Computed values

r²SCAN+rVV10 predicts that Ni₃Se₂(101̄1) on top of Cu(111), coincidence cell 4 has a work of separation (WoS) of 1.74 J/m², a shortest nearest-neighbor distance across the interface of 2.35 Å and a work function difference (Ni₃Se₂ minus Cu) of -0.261 eV. r²SCAN+rVV10 predicts that WC(101̄0) on top of GaAs(100) has a shortest nearest-neighbor distance across the interface of 2.04 Å and a dipole potential step across the interface of -0.151 eV. r²SCAN+rVV10 gives RuAs₂(010) on top of CaF₂(110) a work of separation (WoS) of 0.332 J/m², a shortest nearest-neighbor distance across the interface of 2.96 Å and a dipole potential step across the interface of 0.108 eV. r²SCAN+rVV10 with HSE06 band edges predicts that a Pt(111)/X1 oxyorthosilicate-type La₂SiO₅(1̄01) stack has a Schottky barrier height for electrons of 3.82 eV. r²SCAN+rVV10 predicts that a NbSe₂ contact to phosphorene monolayer has an unrelaxed work of adhesion of 0.324 J/m², a monolayer–substrate separation of 3.38 Å, a contact work function of 5.76 eV and a change in E_vac after adding the 2D layer of -0.499 eV. r²SCAN+rVV10 predicts that Ta₂Te₃(201̄) on top of AlInAs₂(100) [zincblende (110)] has a shortest nearest-neighbor distance across the interface of 3.22 Å and a dipole potential step across the interface of -0.0567 eV. r²SCAN+rVV10 with HSE06 band edges predicts that Hf(0001)/SrZn₂As₂(0001) (remark: this method failed a lab check: a barrier's change between two metals on one substrate) has a Schottky barrier height for electrons of 0.369 eV and a Schottky barrier height for holes of 0.718 eV. r²SCAN+rVV10 predicts that an Ag(001)/thortveitite-type Y₂Si₂O₇(111) stack (remark: this method failed a lab check: a work of adhesion's change between two substrates) has an interfacial cleavage energy of 0.650 J/m², an adhesion work (no more than twice the surface energy of the metal) of 0.653 J/m² and an angle of contact of 120 degrees. r²SCAN+rVV10 gives TaB₂(101̄1) on top of KBr(110) (remark: this method failed a lab check: work of separation) a work of separation (WoS) of 0.396 J/m². r²SCAN+rVV10 with HSE06 band edges predicts that a TiS₂ contact to Bi₂Se₃ monolayer (remark: this method failed a lab check: a barrier's change between two contacts, against spectra) has a Schottky barrier height for holes of 0.547 eV. r2SCAN predicts that a Zr₃Ir/amorphous HfO₂ gate stack (remark: a learned potential made the glass) has a Φm,vac (separated metal slab) of 3.41 eV and an unrelaxed W_sep of 3.61 J/m². r²SCAN+rVV10 predicts that R-3m Bi(0001) on P63/mmc Ta2GaC(0001) has a work of separation (WoS) of 2.30 J/m², a shortest nearest-neighbor distance across the interface of 2.82 Å and a work function difference (Bi minus Ta₂GaC) of -0.776 eV. r²SCAN+rVV10 with HSE06 band edges predicts that TiSi₂(001) (Cmcm)/CdSiAs₂(110) (remark: this method failed a lab check: a barrier's change between two metals on one substrate) has a Schottky barrier height for electrons of 0.531 eV and a Schottky barrier height for holes of 0.923 eV. r²SCAN+rVV10 predicts that t-HfO₂(100) on top of cubic SrZrO₃(110) has a work of separation (WoS) of 2.19 J/m², a shortest nearest-neighbor distance across the interface of 1.97 Å and a dipole potential step across the interface of -0.577 eV. r²SCAN+rVV10 with HSE06 band edges predicts that a Gd₃BiO₃(100)/tetragonal BaTiO₃(100) junction (remark: 4f levels left out) has a valence-band offset (Gd₃BiO₃ minus BaTiO₃) of 4.13 eV and a conduction-band offset (Gd₃BiO₃ minus BaTiO₃) of 1.46 eV. r²SCAN with hybrid band edges predicts that amorphous Zr0.9Sn0.1O2 on GaN (remark: a learned potential made the glass; this method failed a lab check: barrier for electrons) has a CBO (barrier for electrons) of 0.950 eV.